1. Rb2(NO2)Br (Pbca): HSE06+D3 heat of formation -1.29 eV per atom
2. Ba2NiIrO6 (P-6m2): r2SCAN+U mass loss as O2 in the first decomposition step 3.6 %